DFT results

- ZrAu2Al [Fm-3m]: DFT-PBEsol formation enthalpy -0.59 eV per atom
- Zn6S3Se2Te [R3m]: DFT (r2SCAN) lattice constant a 3.962 angstrom, unit cell dimension c 58.36 angstrom, ρ_calc 4.860 g/cm³, mean nearest-neighbour distance 2.386 angstrom